PBE gives orthorhombic PtSi (space group Pnma) ((001) plane strained biaxially by -3.6%) an energy relative to the unstrained cell of 35.12 meV/atom and a mean in-plane stress, positive in tension of -10.35 GPa.
PBEsol gives Co<sub>2</sub>GeSi (space group P2<sub>1</sub>) (+1.5% strain along the [100] axis, no transverse cell relaxation) an energy relative to the unstrained cell of 2.512 meV/atom and a uniaxial stress, positive in tension of 4.736 GPa.
MACE-MPA-0 (machine-learned potential) predicts that Mo2RhPt (space group Pmm2) (+1.6% biaxial strain in the (100) plane) has an energy relative to the unstrained cell of 9.567 meV/atom and a mean in-plane stress, positive in tension of 6.267 GPa.
RPBE gives cubic BAs ((001) plane strained biaxially by -1.6%) an energy relative to the unstrained cell of 6.691 meV/atom and a mean in-plane stress, positive in tension of -4.678 GPa.
GFN1-xTB (tight binding) predicts that silver chloride (AgCl) (space group F-43m) (+3% strain applied along the [110] axis) has an energy relative to the unstrained cell of 1.340 meV/atom and a uniaxial stress, positive in tension of 0.565 GPa.
Stillinger-Weber (force field) gives a sheet of MoSe2 (+0.5% biaxial strain in its plane) an energy relative to the unstrained cell of 0.660 meV/atom and a mean in-plane stress, positive in tension of 0.662 N/m.
MACE-MPA-0 (machine-learned potential) gives a two-dimensional crystal of tantalum molybdenum oxide (TaMoO<sub>4</sub>) (biaxially strained in plane by +0.75%) an energy relative to the unstrained cell of 2.108 meV/atom and a mean in-plane stress, positive in tension of 1.714 N/m.
PBEsol gives ZrPdSn (space group F-43m) (+1.5% biaxial strain in the (111) plane) an energy relative to the unstrained cell of 6.808 meV/atom and a mean in-plane stress, positive in tension of 3.475 GPa.
PBEsol predicts that Sn<sub>4</sub>S<sub>5</sub>Se<sub>3</sub> (space group Cm) ((100) plane strained biaxially by -4.5%) has an energy relative to the unstrained cell of 25.24 meV/atom and a mean in-plane stress, positive in tension of -3.993 GPa.
MACE-MPA-0 (machine-learned potential) gives orthorhombic tridymite (SiO<sub>2</sub>) (space group C222<sub>1</sub>) ((001) plane strained biaxially by -0.75%) an energy relative to the unstrained cell of 0.363 meV/atom and a mean in-plane stress, positive in tension of -0.503 GPa.
PBEsol predicts that cuprite Cu<sub>2</sub>O (+1.5% strain applied along the [111] axis) has an energy relative to the unstrained cell of 0.129 meV/atom and a uniaxial stress, positive in tension of 0.199 GPa.
PET-OMAD-S (machine-learned potential) predicts that cobalt nickel silicide (Co<sub>2</sub>NiSi<sub>6</sub>) (space group I4/mmm) (-2% strain applied along the [110] axis) has an energy relative to the unstrained cell of 2.665 meV/atom and a uniaxial stress, positive in tension of -3.468 GPa.
LDA predicts that Zn<sub>4</sub>Se<sub>3</sub>Te (space group Cm) (+3% strain along the [010] axis, no transverse cell relaxation) has an energy relative to the unstrained cell of 7.044 meV/atom and a uniaxial stress, positive in tension of 3.171 GPa.
GFN1-xTB (tight binding) predicts that Ga<sub>3</sub>PAs<sub>2</sub> (space group P3m1) ((0001) plane strained biaxially by +1%) has an energy relative to the unstrained cell of 1.767 meV/atom and a mean in-plane stress, positive in tension of 1.198 GPa.
SevenNet-0 (machine-learned potential) gives manganese iron germanide (MnFe<sub>2</sub>Ge) (space group R-3m) ((0001) plane strained biaxially by -1.5%) an energy relative to the unstrained cell of 6.492 meV/atom and a mean in-plane stress, positive in tension of -6.140 GPa.
PET-OMat-S (machine-learned potential) predicts that HfMn6Sn6 (space group P6/mmm) (+0.75% uniaxial strain along [0001]) has an energy relative to the unstrained cell of 0.586 meV/atom and a uniaxial stress, positive in tension of 1.415 GPa.
PET-OMat-S (machine-learned potential) predicts that SnSi<sub>3</sub>O<sub>8</sub> (space group Cmmm) (-2.4% strain along the [001] axis, no transverse cell relaxation) has an energy relative to the unstrained cell of 10.02 meV/atom and a uniaxial stress, positive in tension of -15.14 GPa.
PBE predicts that MgSiN<sub>2</sub> (space group P3m1) ((0001) plane strained biaxially by +1.5%) has an energy relative to the unstrained cell of 5.332 meV/atom and a mean in-plane stress, positive in tension of 5.063 GPa.
PET-OMAD-S+D3(BJ) (machine-learned potential) gives Ba2HfZrO6 (space group Fm-3m) (+3% uniaxial strain along [110], other dimensions held) an energy relative to the unstrained cell of 11.18 meV/atom and a uniaxial stress, positive in tension of 8.148 GPa.
GFN1-xTB (tight binding) gives In<sub>8</sub>PAs<sub>7</sub> (space group I-42m) (+1.5% (110) biaxial strain, out-of-plane dimension fixed) an energy relative to the unstrained cell of 4.472 meV/atom and a mean in-plane stress, positive in tension of 1.677 GPa.
PBEsol gives magnesium zinc tin oxide (MgZnSn<sub>4</sub>O<sub>10</sub>) (space group Amm2) ((001) plane strained biaxially by -2%) an energy relative to the unstrained cell of 9.115 meV/atom and a mean in-plane stress, positive in tension of -5.426 GPa.
PET-OMAD-S+D3(BJ) (machine-learned potential) gives hafnium zirconium titanium oxide (Hf<sub>2</sub>ZrTiO<sub>8</sub>) (space group C2/m) ((001) plane strained biaxially by -2.25%) an energy relative to the unstrained cell of 11.52 meV/atom and a mean in-plane stress, positive in tension of -6.761 GPa.
MACE-MPA-0 (machine-learned potential) predicts that magnesium niobium oxide (MgNb<sub>2</sub>O<sub>6</sub>) (space group P4<sub>2</sub>/mnm) ((001) plane strained biaxially by -1%) has an energy relative to the unstrained cell of 2.097 meV/atom and a mean in-plane stress, positive in tension of -2.847 GPa.
PBEsol gives yttrium scandium aluminum nitride (YSc<sub>3</sub>Al<sub>3</sub>N<sub>7</sub>) (space group R3m) ((0001) plane strained biaxially by +3.6%) an energy relative to the unstrained cell of 39.21 meV/atom and a mean in-plane stress, positive in tension of 15.99 GPa.